First-principles data

compound & case & functional & remark & log10 of the uptake rate on Ru(0001) over that on SiO2 (250 °C) & log10 of the uptake rate on Ru(0001) over that on SiO2 (350 °C) \\
\hline
bare Ru(0001) versus amorphous SiO2 with 4.1 OH per nm² & initial uptake of (ethylcyclopentadienyl)(pyrrolyl)ruthenium after the inhibitor aniline (100 Pa; a layer with a one-molecule gap in each cell wherever it stays), precursor at 10 Pa & transition-state theory on rev-vdW-DF2//r²SCAN+rVV10 (no better than guessing on published processes) & this method missed its lab check on sticking probabilities; first steps on ideal surfaces, not a film's selectivity; one patch of a glass that a learned potential made; the slab has a lower form; this approach missed its lab check on selectivity; uptake on Ru(0001) may be too high; uptake on SiO2 is rough & 5.6 & 4.8 \\